Formula  Space group  System  Theory  Remark  Result
monoclinic InNaP  #12  neutral P-site vacancy (V_P), 36-atom cell, from the pure elements  vdW-DF3-opt1  doubtful: it includes the strain energy of another functional's geometry  E_f 1.35 eV
L12 AgPt3  -  -  r2SCAN  -  N(E) within ~0.4 eV of EF 0.818 states/eV per atom
monoclinic SbSeZr  #12  Pb-for-Sb substitution (Pb_Sb), 1 in 10  r2SCAN  -  substitution energy 0.92 eV
tetragonal Mg2Pt9Ru  #123  neutral Pt-site vacancy (V_Pt) (site 3 of 4), 24-atom cell  PBEsol  -  N(E) within ~0.4 eV of EF 0.963 states/eV per atom
monoclinic Ga6InN3PSb3  #8  -  r2SCAN  -  D_calc 6.044 g/cc; ⟨dNN⟩ 2.173 Å; a 13.50 Å; b lattice parameter 3.517 Å; cell parameter along the c axis 11.28 Å; β (conventional cell) 94.81 °
tetragonal Cu9GeZn2  #123  neutral interstitial B atom (B_i), 48-atom cell  vdW-DF3-opt2  -  N(E) within ~0.4 eV of EF 0.266 states/eV per atom
cubic InPd  #221  Ca-for-Pd substitution (Ca_Pd), 1 in 16  r2SCAN+SOC  -  substitution energy 1.17 eV
monoclinic MoSe4Zr  #8  -  PET-OMAD-S (machine-learned potential)  doubtful: it includes the strain energy of another functional's geometry  formation energy per atom -0.93 eV atom⁻¹
trigonal MoTa3Zn8  #156  neutral Zn-site vacancy (V_Zn) (site 4 of 4), 36-atom cell, from the pure elements  r2SCAN+SOC  doubtful: it includes the strain energy of another functional's geometry  E_f 1.95 eV
Ag4TeSe5  I4/m  -  LDA (VWN)  -  N(E) within ~0.4 eV of EF 0.484 states/eV per atom
rhombohedral Au11PtSb12Sn12  #146  -  HISS  -  N(E) within ~0.4 eV of EF 0.392 states/eV per atom
tetragonal AlPtY2  #123  -  SG4  doubtful: it includes the strain energy of another functional's geometry  formation energy per atom -0.78 eV atom⁻¹
trigonal GaIn5S2Se4  #156  -  HSE06+D3(BJ)  -  calculated widest gap in the density of states around EF 1.317 eV; calculated gap between the highest occupied and lowest unoccupied levels 1.317 eV
tetragonal BMgPdRh2  #123  neutral antisite Rh on the Mg sublattice (Rh_Mg), 30-atom cell, from the pure elements  r2SCAN  -  E_f 2.60 eV
ScTiIrNi  F-43m  (110) surface, 10.9 Å film  PBEsol  -  surface energy 1.64 J/m²
In3Ga5NAs7  P1  -  PET-OMat-S (machine-learned potential)  -  bulk modulus 55 GPa
monoclinic CdI6Sn2  #12  -  rVV10  -  calculated band gap 1.27 eV
hexagonal Bi2PTi6(10-10) slab  #189  12.5 Å film  AM05  -  N(E) within ~0.2 eV of EF 0.939 states/eV per atom
rhombohedral AcCsSSe  #160  neutral interstitial H atom (H_i), 28-atom cell  HSE06  -  calculated widest gap in the density of states around EF 1.765 eV; calculated gap between the highest occupied and lowest unoccupied levels 1.765 eV; maximum local spin moment 0.201 μB
Ti2MoCo  P4/mmm  Ni substituting for Co, 1 in 8  PBEsol  -  N(E) within ~0.4 eV of EF 0.870 states/eV per atom; cell spin magnetic moment 0.000 μB; maximum local spin moment 0.000 μB
tetragonal AgHf(0 0 1) slab  #129  13.1 Å film  r2SCAN  -  ⟨dNN⟩ 2.860 Å; film thickness (nucleus to nucleus) 11.09 Å; separation of the closest pair of atoms 2.838 Å
RhNiCuZn  F-43m  Co substituting for Cu, 1 in 8  r2SCAN  -  a 5.809 Å; mean dopant–neighbour distance over the 8 closest atoms 2.490 Å; change in average atomic volume 0.278 %
tetragonal CaCl2Cs2I2  #139  -  LDA  -  harmonic average of the effective mass of holes over crystal directions 1.170 m0
monoclinic FeIr2  #11  neutral interstitial O atom (O_i), 24-atom cell  HSE12  -  N(E) within ~0.4 eV of EF 0.449 states/eV per atom; spin polarization near EF -4.82 %; cell spin magnetic moment 1.891 μB; maximum local spin moment 3.618 μB